2H-YCuO2 (P6_3/mmc), ε_biax = -1% in the (0001) plane by r2SCAN meta-GGA -> lowest zone-center optical phonon frequency (negative if imaginary) 38.60 cm⁻¹, average high-frequency dielectric constant 4.658, directionally averaged long-wavelength refractive index 2.158, birefringence n_∥ − n_⊥ relative to the optic axis -0.152
rock salt MgSe, under uniaxial strain of +2.4% in the [001] direction, other dimensions fixed by DD-r²SCANH -> calculated band gap 3.10 eV; vs measured: unstrained MgSe (zinc blende, F-43m): band gap 4.05 eV (300 K)
SrTa2O6 (C2/m) by r2SCAN meta-GGA (remark: without LO-TO splitting) -> ω_max(Γ) 858 cm⁻¹
Ba2Sr2Ti2Te7Se (P1) by HSE06 hybrid DFT -> calculated minimum vertical band gap 1.678 eV